Calculated properties

r²SCAN gives TiAl2 (P6/mmm) a net magnetic moment of 0.00 μB per atom.
r²SCAN+U predicts that GdScWO6 (P321) (remark: the magnetic order is undecided) has a net magnetic moment of 0.78 μB per atom.
r²SCAN predicts that Ni2AsSe (P-6m2) has a net magnetic moment of 0.00 μB per atom.
r²SCAN gives NaAgTa2O6 (R-3) a net magnetic moment of 0.00 μB per atom.
r²SCAN+rVV10 predicts that La2ZrS5 (Pbam) has a net magnetic moment of 0.00 μB per atom.
PBE predicts that CaMgSi (P4/nmm) has a net magnetic moment of 0.00 μB per atom.
r²SCAN predicts that Rb4LiYO4 (I222) has a net magnetic moment of 0.00 μB per atom.
r²SCAN+rVV10 gives KTaS3 (Pnma) a net magnetic moment of 0.00 μB per atom.
r²SCAN+rVV10 gives YHTe (P-6m2) a net magnetic moment of 0.00 μB per atom.
HSE06+D3 gives HfSeS2 (P2_1/m) a net magnetic moment of 0.00 μB per atom.
r²SCAN predicts that Na5ScO2F4 (P-3m1) has a net magnetic moment of 0.00 μB per atom.
r²SCAN+rVV10 predicts that Li3Mn2BeP3 (Imm2) has a net magnetic moment of 0.00 μB per atom.
r²SCAN gives Li3CaMg2N3 (R3m) a net magnetic moment of 0.00 μB per atom.
r²SCAN gives NbNSe (Pmmn) a net magnetic moment of 0.00 μB per atom.
r²SCAN gives NiAl2 (Pnma) a net magnetic moment of 0.00 μB per atom.
r²SCAN+rVV10 gives NiFe2S2 (C2) a net magnetic moment of 0.00 μB per atom.
PBE0 predicts that Co2O(PO4) (C2/c) has a net magnetic moment of 0.00 μB per atom.
r²SCAN predicts that BaMnBiSb (Imm2) has a net magnetic moment of 0.00 μB per atom.
r²SCAN+rVV10 gives Be3CrO5H (P-3m1) a net magnetic moment of 0.00 μB per atom.
r²SCAN+U gives Cu4VCl7 (F-43m) a net magnetic moment of 0.17 μB per atom.
r²SCAN+rVV10 predicts that KIn3Br4 (R3m) has a net magnetic moment of 0.00 μB per atom.
r²SCAN predicts that Al3AsP2 (Cmc2_1) has a net magnetic moment of 0.00 μB per atom.
r²SCAN+rVV10 gives KCaSb (P6_3/mmc) a net magnetic moment of 0.00 μB per atom.
r²SCAN+rVV10 gives ordered Cs0.5Rb0.5Cl (Pmma) a net magnetic moment of 0.00 μB per atom.
r²SCAN gives YbCoGa5 (P4/mmm) a net magnetic moment of 0.00 μB per atom.
r²SCANh predicts that Cs2ZrF6 (P-3m1) has a net magnetic moment of 0.00 μB per atom.
r²SCAN+rVV10 predicts that MoO2F2 (Fmm2) has a net magnetic moment of 0.00 μB per atom.
r²SCAN+rVV10 predicts that RhSCl (P3m1) has a net magnetic moment of 0.00 μB per atom.
r²SCAN+U predicts that CsCoF5 (P4/m) (remark: the magnetic order is undecided) has a net magnetic moment of 0.00 μB per atom.
r²SCAN gives K3Ta2Mo2O12 (P4mm) a net magnetic moment of 0.02 μB per atom.
r²SCAN predicts that Ba2CuOsO6 (I4/mmm) has a net magnetic moment of 0.26 μB per atom.
r²SCAN gives CaAu6Si2 (I4/mmm) a net magnetic moment of 0.00 μB per atom.